Calculated properties

HSE06 predicts that a neutral Te vacancy in Rb2PbTe2 (Ibam) (30-atom cell, from the pure elements) (remark: doubtful: it includes the strain energy of another functional's geometry) has a defect formation enthalpy ΔHf of 2.26 eV.
OFR2 gives neutral Pb on the Sn site (Pb_Sn) in PbSnSeTe (P2/m) (32-atom cell, from the pure elements) (remark: doubtful: it includes the strain energy of another functional's geometry) a defect formation enthalpy ΔHf of -0.58 eV.
SevenNet-0 (machine-learned potential) gives neutral interstitial Cr (Cr_i) in Li2CrCl4 (C2/c) (28-atom cell, from the pure elements) (remark: not the ground state) a defect formation enthalpy ΔHf of 1.70 eV.
HSE06 gives a neutral B interstitial in AlB7P6As2 (P3m1) (48-atom cell, from the pure elements) (remark: doubtful: it includes the strain energy of another functional's geometry) a defect formation enthalpy ΔHf of 0.90 eV.
LDA gives a neutral Rh vacancy (5-fold site) in BaRh6Ge4 (P-6m2) (33-atom cell, from the pure elements) (remark: doubtful: it includes the strain energy of another functional's geometry) a defect formation enthalpy ΔHf of 1.97 eV.
HSE06 predicts that a neutral Ta vacancy (V_Ta) in TaW5Mo2 (I4/mmm) (32-atom cell, from the pure elements) (remark: doubtful: it includes the strain energy of another functional's geometry) has a defect formation enthalpy ΔHf of 5.27 eV.
BEEF-vdW predicts that a neutral Cr vacancy (V_Cr) in Sc2MoCr (P4mm) (32-atom cell, from the pure elements) (remark: doubtful: it includes the strain energy of another functional's geometry) has a defect formation enthalpy ΔHf of 1.59 eV.
LDA predicts that neutral Sn on the S site (Sn_S) (next to 1 Cd and 5 Pb) in Pb6CdSnS8 (P2/m) (32-atom cell, from the pure elements) (remark: doubtful: it includes the strain energy of another functional's geometry) has a defect formation enthalpy ΔHf of 2.57 eV.
PBEsol predicts that a neutral O vacancy (site 2 of 4) in Sr3HfNb2O9 (P4/mmm) (30-atom cell, from the pure elements) has a defect formation enthalpy ΔHf of 6.28 eV.
PBEsol gives neutral Ta on the Hf site (Ta_Hf) (site 2 of 2) in Hf3Ta4C7 (C2/m) (42-atom cell, from the pure elements) a defect formation enthalpy ΔHf of 0.34 eV.
HSE06 gives a neutral Al vacancy (V_Al) in Ti5Ru4Al (P4/mmm) (40-atom cell, from the pure elements) (remark: doubtful: it includes the strain energy of another functional's geometry) a defect formation enthalpy ΔHf of 1.67 eV.
rev-vdW-DF2 predicts that a neutral Rh vacancy (site 2 of 3) in La2Rh4ZnGa3 (P-4m2) (30-atom cell, from the pure elements) (remark: doubtful: it includes the strain energy of another functional's geometry) has a defect formation enthalpy ΔHf of 1.64 eV.
HSE06 gives a neutral Al vacancy (site 2 of 6) in Ru3CuAl6 (Amm2) (30-atom cell, from the pure elements) (remark: doubtful: it includes the strain energy of another functional's geometry) a defect formation enthalpy ΔHf of 1.80 eV.
LDA predicts that neutral In on the Sn site (In_Sn) (next to 3 Cu) in AuCuIn2Sn4 (P3m1) (32-atom cell, from the pure elements) (remark: doubtful: it includes the strain energy of another functional's geometry) has a defect formation enthalpy ΔHf of -0.03 eV.
WC predicts that a neutral Ga interstitial in In2GaAl3Sb6 (P3m1) (36-atom cell, from the pure elements) (remark: doubtful: it includes the strain energy of another functional's geometry) has a defect formation enthalpy ΔHf of 1.48 eV.
PET-OMat-S (machine-learned potential) predicts that neutral interstitial Cl (Cl_i) in BaZnCl4 (Pbcn) (24-atom cell, from the pure elements) has a defect formation enthalpy ΔHf of 0.64 eV.
PBEsol predicts that a neutral Sn vacancy (V_Sn) (site 3 of 6) in CoAu2Cu3Sn6 (P3m1) (36-atom cell, from the pure elements) has a defect formation enthalpy ΔHf of 1.55 eV.
MACE-MPA-0 (machine-learned potential) gives a neutral Sn vacancy (V_Sn) in BaAlSnH (P3m1) (36-atom cell, from the pure elements) a defect formation enthalpy ΔHf of 2.29 eV.
BEEF-vdW predicts that a neutral Si vacancy (V_Si) (site 6 of 8) in Si8Ge5Sn3 (P1) (32-atom cell, from the pure elements) (remark: doubtful: it includes the strain energy of another functional's geometry) has a defect formation enthalpy ΔHf of 0.44 eV.
LDA predicts that neutral interstitial Ga (Ga_i) in Sr2AgGa3Ge4 (P-4m2) (30-atom cell, from the pure elements) (remark: doubtful: it includes the strain energy of another functional's geometry) has a defect formation enthalpy ΔHf of 1.19 eV.
MACE-MPA-0 (machine-learned potential) predicts that a neutral Mn vacancy (V_Mn) (next to 10 Mn and 2 Si) in Mn8Si (I4/mmm) (27-atom cell, Mn-rich) has a defect formation enthalpy ΔHf of 1.90 eV.
PBEsol gives neutral Re on the Li site (Re_Li) in LiNbO3-type LiReO3 (40-atom cell, from the pure elements) a defect formation enthalpy ΔHf of 4.18 eV.
LDA predicts that a neutral S vacancy (site 1 of 3) in Cd4Hg2S5Te (C222) (24-atom cell, from the pure elements) (remark: doubtful: it includes the strain energy of another functional's geometry) has a defect formation enthalpy ΔHf of 2.36 eV.
r2SCAN+rVV10+SOC gives a neutral Sr vacancy (V_Sr) in SrHfP2 (R3m) (28-atom cell, from the pure elements) (remark: doubtful: it includes the strain energy of another functional's geometry) a defect formation enthalpy ΔHf of 3.96 eV.
LDA gives a neutral U vacancy in CsUZrTe5 (Pmma) (32-atom cell, from the pure elements) (remark: doubtful: it includes the strain energy of another functional's geometry) a defect formation enthalpy ΔHf of 2.68 eV.
HSE06 predicts that a neutral Ga vacancy (V_Ga) (site 2 of 2) in Ga6AlAs7 (R3) (42-atom cell, from the pure elements) (remark: doubtful: it includes the strain energy of another functional's geometry) has a defect formation enthalpy ΔHf of 4.45 eV.
r²SCAN predicts that neutral Eu on the Zn site (Eu_Zn) (5-fold site) in EuZn2Sn2 (P4/nmm) (30-atom cell, from the pure elements) has a defect formation enthalpy ΔHf of 1.33 eV.
HSE06 predicts that a neutral Cu vacancy (V_Cu) (site 2 of 2) in YCuAl2 (C2/m) (36-atom cell, from the pure elements) (remark: doubtful: it includes the strain energy of another functional's geometry) has a defect formation enthalpy ΔHf of 1.13 eV.
SOGGA gives a neutral Sn vacancy (V_Sn) (site 3 of 3) in Sn3Ge7 (Imm2) (30-atom cell, Sn-rich) (remark: doubtful: it includes the strain energy of another functional's geometry) a defect formation enthalpy ΔHf of 2.50 eV.
PBEsol+D3 predicts that a neutral Sr vacancy (V_Sr) in rock salt strontium sulfide (32-atom cell, S-rich) (remark: doubtful: it includes the strain energy of another functional's geometry) has a defect formation enthalpy ΔHf of 3.21 eV.
r2SCAN+rVV10 predicts that a neutral B vacancy (V_B) in PbB2ZrO6 (R-3) (30-atom cell, from the pure elements) (remark: doubtful: it includes the strain energy of another functional's geometry) has a defect formation enthalpy ΔHf of 10.34 eV.
HSE06 predicts that a neutral F vacancy (V_F) in Cs3H2F (P-3m1) (24-atom cell, from the pure elements) (remark: doubtful: it includes the strain energy of another functional's geometry) has a defect formation enthalpy ΔHf of 6.02 eV.